Computed values

crystal & symmetry & system & functional & remark & result \\
\hline
O vacancy in amorphous In2O3 (in cells of 150 atoms) & - & averaged over sites & HISS & a learned potential made the glass; not checked against measurements; only 11 of 24 sites gave a value; leaves out sites that trap nothing, so probably too deep for the whole film; some of its traps are shallow in r2SCAN, and may ionise in a larger cell & transition level below conduction band (+2/0, with both charges kept at one site) -0.45 eV \\
N on O's site in amorphous Ga-Zn oxide (Ga:Zn = 1:2) & - & at an O site originally bonded to Ga at 1.85 Å, Zn at 2.01 Å, Zn at 2.01 Å, Zn at 2.10 Å & DD-PBE0 & a learned potential made the glass; not checked against measurements, and a related check on crystals missed; a single hole may be bound too weakly; one site in one model; may include the glass's own relaxation & transition level below conduction band (+1/0) 1.99 eV; transition level below conduction band (0/-1) 2.28 eV; transition level above valence band (+1/0) 2.02 eV; transition level above valence band (0/-1) 1.73 eV \\
H at an interstitial site in amorphous Ga-Sn-Zn oxide (Ga:Sn:Zn = 1:2:4 at. ratio) & - & averaged over sites & HSE & a learned potential made the glass; not checked against measurements; the RPA puts such levels lower in energy & transition level below conduction band (+1/-1) -0.37 eV; transition level below conduction band (+1/-1, after any downhill hop at each charge) -0.37 eV; transition level below conduction band (+1/-1, counting only the hydride at -1) -0.89 eV \\
amorphous indium zinc oxide (In:Zn = 5:1 in atomic ratio) with interstitial oxygen & - & where the defect of charge 0 is a peroxide species, each O coordinated to Zn and In, the first at 1.95 and 2.36 Å, the second at 2.12 and 2.15 Å, respectively & r²SCAN & a learned potential made the glass; not checked against measurements, and a related check on crystals missed; a single hole may be bound too weakly; one site in one model; includes a lasting rearrangement of the glass & transition level below conduction band (0/-1) 0.20 eV; transition level below conduction band (-1/-2) 0.58 eV; transition level above valence band (0/-1) 0.69 eV; transition level above valence band (-1/-2) 0.32 eV \\
amorphous indium silicon oxide (In:Si = 14:1 in atomic ratio) with interstitial hydrogen & - & N = 152 atoms, sample 2 & HSE & a learned potential made the glass; not checked against measurements; the RPA puts such levels lower in energy & transition level below conduction band (+1/-1, between each charge's most stable site, counting only the hydride at -1) -1.34 eV; transition level below conduction band (+1/-1, between each charge's most stable site) -0.83 eV \\
O_i in amorphous InGaZnO$_{4}$ generated with a cooling rate of 270 K/ps & - & at a site where it rests at charge 0 as a peroxide ion, with O bonded to Zn at 2.01 Å, Zn at 2.05 Å, In at 2.34 Å, and O bonded to Zn at 2.06 Å, Ga at 2.14 Å & HISS & a learned potential made the glass; not checked against measurements, and a related check on crystals missed; a single hole may be bound too weakly; one site in one model; a lower form of another sort isn't counted & transition level below conduction band (-1/-2) 1.86 eV; transition level above valence band (-1/-2) 1.47 eV \\
H at an interstitial site in amorphous In-Hf-Zn oxide (In:Hf:Zn = 3:1:2 at. ratio) & - & N = 145 atoms, sample 6 & DD-PBE0 & a learned potential made the glass; not checked against measurements & transition level below conduction band (+1/-1, between each charge's most stable site, counting only the hydride at -1) -0.48 eV; transition level below conduction band (+1/-1, between each charge's most stable site) 0.11 eV \\
interstitial O in amorphous In-Ga-Zn oxide (In:Ga:Zn = 2:1:3) & - & at a site where it rests at charge 0 as a peroxide ion, with O bonded to Zn at 2.01 Å, Ga at 2.13 Å, Zn at 2.39 Å, and O bonded to Zn at 1.98 Å, Zn at 2.09 Å, In at 2.50 Å & r²SCAN & a learned potential made the glass; not checked against measurements, and a related check on crystals missed; a single hole may be bound too weakly; one site in one model; includes a lasting rearrangement of the glass & transition level below conduction band (-1/-2) 0.42 eV; transition level above valence band (-1/-2) 0.58 eV \\
oxygen vacancy in amorphous indium–zinc oxide (In:Zn atomic ratio 1:3) & - & 3-site average, 2 In + 1 Zn around O & HSE & a learned potential made the glass; not checked against measurements; the RPA puts such levels lower in energy; leaves out sites that trap nothing; some of its traps are shallow in r2SCAN, and may ionise in a larger cell & transition level below conduction band (+2/0, after any downhill hop at each charge) -0.34 eV \\
an O vacancy in amorphous In-Ta oxide (In:Ta = 5:1) & - & mean over 3 sites with 3 In around the O site & HSE & a learned potential made the glass; not checked against measurements; the RPA puts such levels lower in energy; single trapped electrons weren't searched, and may be lower in hybrids; some of its traps are shallow in r2SCAN, and may ionise in a larger cell; at some sites another trap is over 1 eV lower & transition level below conduction band (+2/0) 0.30 eV; transition level below conduction band (+2/0, after any downhill hop at each charge) 0.26 eV \\
single H trapped at an O vacancy in amorphous In–Hf–O with an In:Hf cation ratio of 5:1 & - & averaged over sites & DD-PBE0 & a learned potential made the glass; not checked against measurements; leaves out sites that trap nothing, so probably too deep for the whole film; some of its traps are shallow in r2SCAN, and may ionise in a larger cell & transition level below conduction band (+1/-1) -0.35 eV; transition level below conduction band (+1/-1, after any downhill hop at each charge) -0.45 eV \\
chlorine-on-oxygen substitutional defect in amorphous indium-gallium-zinc oxide (In:Ga:Zn molar ratio of 4:2:3) & - & at an O site with original In–O bond lengths of 2.10, 2.11 and 2.18 Å & HSE & a learned potential made the glass; not checked against measurements; one site in one model; may include the glass's own relaxation; includes a lasting rearrangement of the glass & transition level below conduction band (+1/-1) -0.94 eV \\
amorphous gallium zinc oxide (Ga:Zn = 2:1 in atomic ratio) with interstitial oxygen & - & at a site where it rests at charge 0 as a peroxide ion, with O bonded to Ga at 1.95 Å, Zn at 2.03 Å, Ga at 2.03 Å, and O bonded to Ga at 1.99 Å, Zn at 2.22 Å & DD-PBE0 & a learned potential made the glass; not checked against measurements, and a related check on crystals missed; one site in one model; includes a lasting rearrangement of the glass & transition level below conduction band (0/-2) 2.38 eV; transition level above valence band (0/-2) 2.12 eV \\
oxygen vacancy in amorphous indium–gallium oxide (In:Ga atomic ratio 2:1) & - & 4-site average, 2 In + 2 Ga around O & HSE & a learned potential made the glass; not checked against measurements; the RPA puts such levels lower in energy; some of its traps are shallow in r2SCAN, and may ionise in a larger cell; leaves out sites that trap nothing; at some sites another trap is over 1 eV lower & transition level below conduction band (+2/0, with both charges kept at one site) -0.32 eV \\
oxygen vacancy in amorphous indium–silicon oxide (In:Si atomic ratio 5:1) & - & averaged over sites & r²SCAN & a learned potential made the glass; not checked against measurements; the RPA puts such levels lower in energy; leaves out sites that trap nothing, so probably too deep for the whole film; some of its traps are shallow in r2SCAN, and may ionise in a larger cell & transition level below conduction band (+2/0) -0.71 eV; transition level below conduction band (+2/0, after any downhill hop at each charge) -0.89 eV; transition level below conduction band (+2/0, with both charges kept at one site) -0.57 eV \\
an interstitial O2 molecule in amorphous Ga-Zn oxide (Ga:Zn = 1:1) & - & at a site beside a void where it rests at charge 0 as a triplet O2 molecule, with O bonded to Zn at 2.33 Å, and O bonded to no metal & HSE06 (relaxed in HSE06) & a learned potential made the glass; not checked against measurements, and a related check on crystals missed; one site in one model; includes a lasting rearrangement of the glass & transition level below conduction band (0/-2) 1.11 eV; transition level below conduction band (-1/-2) 0.83 eV \\
H at an interstitial site in amorphous In-Al-Zn oxide (In:Al:Zn = 3:1:2 at. ratio) & - & N = 154 atoms, sample 2 & DD-PBE0 & a learned potential made the glass; not checked against measurements & transition level below conduction band (+1/-1, between each charge's most stable site, counting only the hydride at -1) -0.54 eV; transition level below conduction band (+1/-1, between each charge's most stable site) -0.14 eV \\
B-Nb$_{2}$O$_{5}$ & C2/c & interstitial Li atom (Li$_{i}$) & DD-RSH-CAM & a lower state may be missing; this method missed its lab check & transition level below conduction band (+1/0) 0.37 eV \\
monoclinic ZrO2 & P21/c & interstitial Na & HSE & a lower state may be missing; the host's gap may be too narrow; this method missed its lab check & transition level below conduction band (+1/0) 0.28 eV \\
alpha-NbO2 & I41/a & H on O's site, on the 16f site with 3 Nb neighbours at a mean 2.04 Å & HSE & a lower state may be missing; may be too shallow; a charge may not be stable; this method missed its lab check & transition level below conduction band (0/-1) 0.15 eV \\
F-doped amorphous Ga-Zn-O (one F_O, Ga:Zn = 5:1) & - & at an O site with original Ga–O bond lengths of 1.85, 1.85 and 1.89 Å & r²SCAN & a learned potential made the glass; not checked against measurements; one site in one model; one of its charges may have a lower form; the ion has left its site, so it's more like an interstitial near a neutral vacancy; it settled at another place or with other bonds & transition level below conduction band (+1/-1) -0.13 eV \\
amorphous indium zinc oxide (In:Zn = 1:5 in atomic ratio) with interstitial oxygen & - & averaged over sites & HSE06 (relaxed in HSE06) & a learned potential made the glass; not checked against measurements, and a related check on crystals missed & transition level below conduction band (0/-1) 0.37 eV \\
single H trapped at an O vacancy in amorphous In–W–O with an In:W cation ratio of 5:1 & - & averaged over sites & r²SCAN & a learned potential made the glass; not checked against measurements; the RPA puts such levels lower in energy; single trapped electrons weren't searched, and may be lower in hybrids; some of its traps are shallow in r2SCAN, and may ionise in a larger cell & transition level below conduction band (+1/-1) -0.60 eV; transition level below conduction band (+1/-1, after any downhill hop at each charge) -0.71 eV \\
interstitial H in amorphous In-Ga-Sn-Zn oxide (In:Ga:Sn:Zn = 2:1:1:2) & - & mean over samples & HSE & a learned potential made the glass; not checked against measurements; the RPA puts such levels lower in energy & transition level below conduction band (+1/-1, between each charge's most stable site, counting only the hydride at -1) -1.11 eV \\